Simulation summary

crystal  symmetry  method  result
ordered Ba0.5Ca0.5Si2  P6/mmm  DFT-r2SCAN  cell length a 4.079 angstrom; c 18.85 angstrom; density ρ 3.542 g/cm3; average nearest-neighbor distance ⟨dNN⟩ 2.676 angstrom
K4NiPdTe4  C2/m  DFT-HSE06  cell length a 11.07 angstrom; lattice parameter b 7.955 angstrom; c 7.860 angstrom; density ρ 4.271 g/cm3; average nearest-neighbor distance ⟨dNN⟩ 2.958 angstrom; conventional-cell β 110.8 °